Simulation summary

When C7H9N3O4 (P-1) is calculated with r²SCAN+rVV10, the number of 2p electrons per nitrogen atom in filled states is 3.4 and the centroid of the occupied N 2p PDOS (E_VBM = 0) is -5.78 eV.
When ZnPtRh2O6 (Cmmm) is calculated with r2SCAN, the number of 3d electrons per zinc atom in filled states is 9.9, the zinc 3d band centre (filled states only, Fermi level at zero) is -5.66 eV, the number of 5d electrons per platinum atom in filled states is 8.0, the platinum 5d band centre (filled states only, Fermi level at zero) is -3.36 eV, the number of 4d electrons per rhodium atom in filled states is 7.1 and the rhodium 4d band centre (filled states only, Fermi level at zero) is -2.80 eV.
We ran r2SCAN on Sr2YPt4In3 intermetallic (No. 115) and found that its number of 5p electrons per indium atom in filled states is 2.3 and its indium 5p band centre (filled states only, Fermi level at zero) is -2.84 eV.
We ran r2SCAN on Ta2RuPt intermetallic (No. 139) and found that its number of 5d electrons per tantalum atom in filled states is 3.9, its tantalum 5d band centre (filled states only, Fermi level at zero) is -2.70 eV, its number of 4d electrons per ruthenium atom in filled states is 7.3, its ruthenium 4d band centre (filled states only, Fermi level at zero) is -2.61 eV, its number of 5d electrons per platinum atom in filled states is 8.8 and its platinum 5d band centre (filled states only, Fermi level at zero) is -4.31 eV.
We ran r²SCAN+rVV10 on lithium strontium protactinium sulfide (LiSr2PaS5) (No. 36) and found that its number of 6d electrons per protactinium atom in filled states is 2.8, its number of 5f electrons per protactinium atom in filled states is 1.7, its centroid of the occupied Pa 5f PDOS (E_VBM = 0) is -1.43 eV, its number of 3p electrons per sulfur atom in filled states is 4.9 and its centroid of the occupied S 3p PDOS (E_VBM = 0) is -1.71 eV.
When ytterbium gallium germanide (YbGa4Ge2) (No. 108) is calculated with r2SCAN, the number of 5d electrons per ytterbium atom in filled states is 1.9, the ytterbium 5d band centre (filled states only, Fermi level at zero) is -4.29 eV, the number of 4f electrons per ytterbium atom in filled states is 13.7, the ytterbium 4f band centre (filled states only, Fermi level at zero) is -0.54 eV, the number of 4s electrons per gallium atom in filled states is 1.0 and the gallium 4s band centre (filled states only, Fermi level at zero) is -6.89 eV.
We ran r2SCAN on Ga2ZnPt2NiZr3 (No. 38) and found that its number of 3d electrons per zinc atom in filled states is 9.9, its zinc 3d band centre (filled states only, Fermi level at zero) is -7.18 eV, its number of 4s electrons per gallium atom in filled states is 1.2, its gallium 4s band centre (filled states only, Fermi level at zero) is -6.85 eV, its number of 4p electrons per gallium atom in filled states is 2.5 and its gallium 4p band centre (filled states only, Fermi level at zero) is -3.04 eV.
When GeAs2O7 (P-1) is calculated with r2SCAN, the number of 4s electrons per germanium atom in filled states is 0.6, the centroid of the occupied Ge 4s PDOS (E_VBM = 0) is -8.64 eV, the number of 4p electrons per germanium atom in filled states is 1.0, the centroid of the occupied Ge 4p PDOS (E_VBM = 0) is -5.52 eV, the number of 4s electrons per arsenic atom in filled states is 0.5 and the centroid of the occupied As 4s PDOS (E_VBM = 0) is -9.13 eV.
When Ca2SiS4 (No. 4) is calculated with r2SCAN, the number of 3p electrons per silicon atom in filled states is 2.3, the number of 3p electrons per sulfur atom in filled states is 5.0 and the centroid of the occupied S 3p PDOS (E_VBM = 0) is -1.88 eV.
When C12H12ErNaO12 (No. 20) is calculated with r²SCAN+rVV10, the number of 2p electrons per oxygen atom in filled states is 4.8 and the centroid of the occupied O 2p PDOS (E_VBM = 0) is -3.48 eV.
We ran r2SCAN on vanadium palladium antimonide (VPd6Sb) (No. 123) and found that its number of 5p electrons per antimony atom in filled states is 3.1 and its antimony 5p band centre (filled states only, Fermi level at zero) is -4.88 eV.
We ran r2SCAN on manganese silicide (Mn5Si2) (No. 92) and found that its number of 3d electrons per manganese atom in filled states is 5.8, its manganese 3d band centre (filled states only, Fermi level at zero) is -2.66 eV, its number of 3p electrons per silicon atom in filled states is 3.3 and its silicon 3p band centre (filled states only, Fermi level at zero) is -4.12 eV.
When SrCa2Si6 (C2/m) is calculated with r2SCAN, the number of 3p electrons per silicon atom in filled states is 3.2 and the silicon 3p band centre (filled states only, Fermi level at zero) is -3.80 eV.
We ran r2SCAN on BaSrIn4 intermetallic (No. 44) and found that its number of 5p electrons per barium atom in filled states is 5.9, its barium 5p band centre (filled states only, Fermi level at zero) is -14.25 eV, its number of 5s electrons per indium atom in filled states is 1.2, its indium 5s band centre (filled states only, Fermi level at zero) is -5.86 eV, its number of 5p electrons per indium atom in filled states is 2.5 and its indium 5p band centre (filled states only, Fermi level at zero) is -2.48 eV.
We ran r2SCAN on magnesium gallium rhodium oxide (MgGaRhO4) (No. 91) and found that its number of 4s electrons per gallium atom in filled states is 0.5, its centroid of the occupied Ga 4s PDOS (E_VBM = 0) is -6.76 eV, its number of 4p electrons per gallium atom in filled states is 0.7, its centroid of the occupied Ga 4p PDOS (E_VBM = 0) is -5.39 eV, its number of 4d electrons per rhodium atom in filled states is 7.3 and its centroid of the occupied Rh 4d PDOS (E_VBM = 0) is -2.06 eV.
We ran r²SCAN+U on cesium thallium iron fluoride (Cs2TlFeF6) (No. 225) and found that its number of 5p electrons per cesium atom in filled states is 5.9, its centroid of the occupied Cs 5p PDOS (E_VBM = 0) is -6.51 eV, its number of 6s electrons per thallium atom in filled states is 1.8, its centroid of the occupied Tl 6s PDOS (E_VBM = 0) is -2.22 eV, its number of 6p electrons per thallium atom in filled states is 0.4 and its centroid of the occupied Tl 6p PDOS (E_VBM = 0) is -4.32 eV.
When Ba6N3IBr2 (No. 164) is calculated with r²SCAN+rVV10, the number of 4p electrons per bromine atom in filled states is 5.7 and the centroid of the occupied Br 4p PDOS (E_VBM = 0) is -4.21 eV.
We ran r2SCAN on ZrTaIr6 (P4/mmm) and found that its number of 4d electrons per zirconium atom in filled states is 3.1, its zirconium 4d band centre (filled states only, Fermi level at zero) is -3.36 eV, its number of 5d electrons per tantalum atom in filled states is 3.9, its tantalum 5d band centre (filled states only, Fermi level at zero) is -3.65 eV, its number of 5d electrons per iridium atom in filled states is 7.9 and its iridium 5d band centre (filled states only, Fermi level at zero) is -3.29 eV.
When Re3Ba5O15Br (No. 185) is calculated with r2SCAN, the number of 5p electrons per barium atom in filled states is 5.9, the centroid of the occupied Ba 5p PDOS (E_VBM = 0) is -10.33 eV, the number of 5d electrons per rhenium atom in filled states is 3.8, the centroid of the occupied Re 5d PDOS (E_VBM = 0) is -4.86 eV, the number of 2p electrons per oxygen atom in filled states is 4.9 and the centroid of the occupied O 2p PDOS (E_VBM = 0) is -2.34 eV.
When Sc2PdZn (P4/mmm) is calculated with r2SCAN, the number of 3d electrons per scandium atom in filled states is 1.9, the scandium 3d band centre (filled states only, Fermi level at zero) is -1.92 eV, the number of 4d electrons per palladium atom in filled states is 9.3, the palladium 4d band centre (filled states only, Fermi level at zero) is -3.65 eV, the number of 3d electrons per zinc atom in filled states is 9.9 and the zinc 3d band centre (filled states only, Fermi level at zero) is -7.26 eV.
When Ti3V2SbP6O24 (No. 146) is calculated with r²SCAN+U, the number of 3d electrons per titanium atom in filled states is 1.9, the centroid of the occupied Ti 3d PDOS (E_VBM = 0) is -5.50 eV, the number of 3d electrons per vanadium atom in filled states is 3.4, the centroid of the occupied V 3d PDOS (E_VBM = 0) is -0.93 eV, the number of 5s electrons per antimony atom in filled states is 1.8 and the centroid of the occupied Sb 5s PDOS (E_VBM = 0) is -6.95 eV.
We ran r2SCAN on Ta2BiO6F (No. 74) and found that its number of 6s electrons per bismuth atom in filled states is 1.9, its centroid of the occupied Bi 6s PDOS (E_VBM = 0) is -8.54 eV, its number of 6p electrons per bismuth atom in filled states is 1.0, its centroid of the occupied Bi 6p PDOS (E_VBM = 0) is -4.54 eV, its number of 5d electrons per tantalum atom in filled states is 2.3 and its centroid of the occupied Ta 5d PDOS (E_VBM = 0) is -3.83 eV.
When Ca2YPd3 intermetallic (No. 65) is calculated with r2SCAN, the number of 4d electrons per yttrium atom in filled states is 2.0, the yttrium 4d band centre (filled states only, Fermi level at zero) is -2.51 eV, the number of 4d electrons per palladium atom in filled states is 9.5 and the palladium 4d band centre (filled states only, Fermi level at zero) is -3.07 eV.
We ran r2SCAN on SrCaGaGeN (P21/m) and found that its number of 4s electrons per gallium atom in filled states is 1.0, its centroid of the occupied Ga 4s PDOS (E_VBM = 0) is -7.34 eV, its number of 4p electrons per gallium atom in filled states is 1.9, its centroid of the occupied Ga 4p PDOS (E_VBM = 0) is -3.81 eV, its number of 4s electrons per germanium atom in filled states is 1.4 and its centroid of the occupied Ge 4s PDOS (E_VBM = 0) is -8.21 eV.